Ca(SCN)$_{2}$ (C2/m, No. 12)
functional: r2SCAN meta-GGA
low-frequency dielectric constant: 15.1

K$_{2}$Sr$_{2}$ThO$_{5}$ (C2/m, No. 12)
functional: r2SCAN meta-GGA
calculated electronic band gap: 4.15 eV

K$_{2}$SnH$_{6}$ (Fm-3m, No. 225)
functional: r2SCAN+rVV10
mass density: 2.51 g/cc
energy relative to the most stable decomposition products: 97 meV/atom
cohesive energy E$_{c}$: 2.21 eV atom⁻¹

Ga$_{3}$AsS$_{3}$ (Amm2, No. 38)
functional: r2SCAN meta-GGA
total magnetic moment per atom: 0.00 μB per atom

Ba$_{3}$In$_{9}$BiTe$_{2}$ (I4/mmm, No. 139)
functional: r2SCAN+rVV10, from the optical spectrum
intraband plasma energy ħω_p: 4.01 eV

Li$_{3}$PtSi (P6$_{3}$/mmc, No. 194)
functional: r2SCAN meta-GGA
mass density: 5.36 g/cc
energy relative to the most stable decomposition products: -28 meV/atom
density of states at the Fermi level: 0.20 per eV per atom

Li$_{2}$CaHfS$_{4}$ (C2, No. 5)
functional: r2SCANh
formation energy from the elements: -1.90 eV atom⁻¹

LiAu$_{2}$Sn (Pmmn, No. 59)
functional: r2SCAN meta-GGA
mass density: 12.08 g/cc
energy relative to the most stable decomposition products: -8 meV/atom
cohesive energy E$_{c}$: 3.29 eV atom⁻¹
density of states at the Fermi level: 0.24 per eV per atom

InAlO$_{3}$ (P6$_{3}$/mmc, No. 194)
functional: HSE06 hybrid DFT
formation energy from the elements: -2.36 eV atom⁻¹

Li$_{7}$NTe$_{2}$ (Fd-3m, No. 227)
functional: HSE06 with spin-orbit coupling
valence-band-edge valley splitting calculated with HSE06: 0.000 meV

cinnabar (HgS)
functional: HSE06 hybrid DFT
calculated electronic band gap: 2.21 eV
experiment: band gap 2.1 eV (cinnabar (alpha), direct)

Lu3As2Te (P63/mmc)
functional: phonons alone in r2SCAN, at 300 K
r2SCAN electron mean free path at 300 K: 14.8 nm